TiSn2Te6 (space group C2/m, #12) by rVV10 → mean distance d_avg of the 3 nearest atoms from the Te site 2.987 Å